AgAu9Sn2 in P-1 by r2SCAN meta-GGA → total DOS at the Fermi energy calculated with SOC 0.32 per eV per atom
Sr2Ir2Al3 in C2/m by r2SCAN meta-GGA → total DOS at the Fermi energy calculated with SOC 0.50 per eV per atom
Au4BiSi in Cmcm by r2SCAN meta-GGA → total DOS at the Fermi energy calculated with SOC 0.36 per eV per atom
CaAu6Sn in P-1 by r2SCAN meta-GGA → total DOS at the Fermi energy calculated with SOC 0.34 per eV per atom